Computed values

We ran HISS on a neutral missing As atom (VAs) in Sc$_4$SiAsS$_2$ in P2/m (32-atom cell) and found that its DOS within ~0.4 eV of E$_F$ is 0.249 states/eV per atom. We ran HSE06+D3(BJ) on Bi on the Ti site (BiTi) in TiZrSe$_4$ in P2/m (1 in 4) and found that its DOS within ~0.4 eV of E$_F$ is 0.252 states/eV per atom.